Calculated properties

According to r²SCAN, C bound to the Ni vacancy in Ni3Si in Pm-3m (nearest neighbors of C: 5 Ni) has a d_min(C-Ni) of 1.78 Å and a C–vacancy distance (vacancy on the nearest ideal Ni site) of 1.56 Å. At the r²SCAN level, diffusion of interstitial carbon in Ni2Si in Pnma (highest-energy transition state of (100) in-plane migration, C with 4 Ni and 2 Si neighbors) shows a d_min(C-Ni) of 1.80 Å, a d_min(C-Si) of 1.80 Å, a separation of the carbon atom from the closest ideal C-neighboring silicon lattice site of 1.35 Å and a C jump distance of 1.95 Å.